Simulation summary

- hafnium telluride (Hf₂Te) in #12: r2SCAN+rVV10 atomic volume 24 Å³ per atom
- zinc beryllium sulfide (ZnBeS₂) in #33: r²SCAN bulk elastic modulus 87 GPa
- inverse perovskite PbBa₃O in #221: r²SCAN heat of formation -1.6 eV per atom
- intermetallic LiMgRhSn in #216: r²SCAN theoretical bandgap energy 0.0 eV